{"compound": "Sc4PdPt2Ga", "space_group": "No. 166", "method": "hybrid DFT (HSE06)", "formation enthalpy [eV per atom]": -1.1}
{"compound": "La2Mg5Si3", "space_group": "No. 99", "method": "DFT (r2SCAN)", "formation enthalpy [eV per atom]": -0.4}
{"compound": "Cd2Hg3ZnS6", "space_group": "P3m1", "method": "DFT (PBEsol)", "formation enthalpy [eV per atom]": -0.4}
{"compound": "CaAu2GeS2Se2", "space_group": "No. 5", "method": "r2SCAN+D3(BJ)", "formation enthalpy [eV per atom]": -0.7}
{"compound": "VPt2S4Te2", "space_group": "C2/m", "method": "r2SCAN+rVV10", "remark": "doubtful: it includes the strain energy of another functional's geometry", "formation enthalpy [eV per atom]": -0.5}
{"compound": "Co2Ag2Cu3", "space_group": "No. 107", "method": "hybrid DFT (HSE06)", "remark": "doubtful: it includes the strain energy of another functional's geometry", "formation enthalpy [eV per atom]": 0.1}
{"compound": "Sc4RhCo2Ag", "space_group": "No. 166", "method": "DFT (r2SCAN)", "formation enthalpy [eV per atom]": -0.4}
{"compound": "Pb5SnS5Te", "space_group": "No. 156", "method": "DFT (LDA)", "remark": "doubtful: it includes the strain energy of another functional's geometry", "formation enthalpy [eV per atom]": -0.5}
{"compound": "Y6Bi5S", "space_group": "C2/m", "method": "PET-MAD-S 1.6 (machine-learned potential)", "formation enthalpy [eV per atom]": -1.3}
{"compound": "Nb2Pt2GeSi", "space_group": "No. 26", "method": "OFR2", "remark": "doubtful: it includes the strain energy of another functional's geometry", "formation enthalpy [eV per atom]": -0.7}
{"compound": "Mg2Zn2S3Se", "space_group": "No. 160", "method": "DFT (r2SCAN)", "formation enthalpy [eV per atom]": -1.3}
{"compound": "BaSrAs2O6", "space_group": "No. 8", "method": "MACE-MPA-0 (machine-learned potential)", "formation enthalpy [eV per atom]": -2.1}
{"compound": "HfSi5N8", "space_group": "No. 216", "method": "DFT (PBEsol)", "formation enthalpy [eV per atom]": -1.1}
{"compound": "C6H14N4O4Se2", "space_group": "No. 2", "method": "r2SCAN+D3(BJ)-ATM", "formation enthalpy [eV per atom]": -0.4}
{"compound": "BaIr", "space_group": "No. 62", "method": "OFR2", "formation enthalpy [eV per atom]": -0.3}
{"compound": "Ca3Fe2O4Cl2", "space_group": "I4/mmm", "method": "BEEF-vdW", "remark": "doubtful: it includes the strain energy of another functional's geometry", "formation enthalpy [eV per atom]": -2.2}
{"compound": "SrCu", "space_group": "No. 221", "method": "DFT (r2SCAN)", "formation enthalpy [eV per atom]": 0.1}
{"compound": "In5GaP3Sb3", "space_group": "No. 156", "method": "DFT (r2SCAN)", "formation enthalpy [eV per atom]": -0.2}
{"compound": "In4HgS3", "space_group": "P2/c", "method": "vdW-DF-cx", "remark": "doubtful: it includes the strain energy of another functional's geometry", "formation enthalpy [eV per atom]": -0.5}
{"compound": "C2Cl4N3P", "space_group": "Cmcm", "method": "r2SCAN+D3(BJ)", "formation enthalpy [eV per atom]": -0.3}
{"compound": "Heusler NbCo2Al", "method": "TM", "formation enthalpy [eV per atom]": -0.5}
{"compound": "W6PtAl", "space_group": "No. 200", "method": "hybrid DFT (HSE06)", "remark": "doubtful: it includes the strain energy of another functional's geometry", "formation enthalpy [eV per atom]": 0.0}
{"compound": "Mn2GeI6", "space_group": "No. 162", "method": "rev-vdW-DF2", "formation enthalpy [eV per atom]": -0.7}
{"compound": "C4H10N2S4", "space_group": "No. 14", "method": "r2SCAN+D3(BJ)", "formation enthalpy [eV per atom]": -0.2}